First-principles data

## ZnRhV(100) in #129, outermost layer ZnRhV, subsurface ZnRhV
r²SCAN results
outer atoms move out from slab middle (V): -0.09 Å
outer atoms move out from slab middle (Rh): 0.17 Å
outer atoms move out from slab middle (Zn): -0.06 Å